DFT results

| Formula | Space group | System | Method | Volume [A^3/atom] |
|---|---|---|---|---|
| HfZr3Ni2Ge2Si2 | Cm | -1.5% biaxial strain in the (010) plane | GGA-PBEsol | 15.7 |